Calculated properties

amorphous Ga-Zn oxide (Ga:Zn = 1:5), Zn atom (bonded to 4 O; 3.67 Å from the defect) (the lower in shift of 2 such) at an O vacancy (charge +2; the missing O was bonded to 2 Ga and 1 Zn; nearest metals Ga at 1.9 Å, Zn at 2.2 Å, Zn at 3.3 Å, Zn at 3.5 Å and Zn at 3.5 Å) by DFT-r2SCAN (remark: not checked against measurements; a learned potential made the glass; includes a lasting rearrangement of the glass; without the cell's charged background, about 0.2 eV higher per unit of positive charge; with the core hole its sign may differ) => initial-state Zn 1s binding-energy shift (relative to its element's mean in the defect-free film) -0.16 eV, initial-state Zn 1s binding-energy shift (relative to the same atom without the defect) -0.04 eV